DFT results

When NbS2 (phase not stated) is measured, the formation enthalpy is -356 kJ/mol (298.15 K).
Q: What does rev-vdW-DF2 give for 3R-niobium disulfide?
A: The formation energy from the elements is -1.21 eV per atom.